Calculated properties

[PBEsol+DMFT] tetragonal Zr2MnZn in P4/mmm, at 5 gigapascals: theoretical band gap E_g = 0.00 eV